With PBEsol, we obtain for Lu$_{4}$ScGaAl$_{2}$O$_{12}$ (space group R3, rhombohedral) (uniaxial [1$\bar{1}$00] strain of +1.2%) a theoretical smallest valence-to-conduction band gap at the same k-point of 3.635 eV.

Calculations on Ge$_{13}$Si$_{3}$ (space group Cm, monoclinic) (uniaxial [010] strain of -1.5%) with GLLB-SC yield a theoretical smallest valence-to-conduction band gap at the same k-point of 0.328 eV.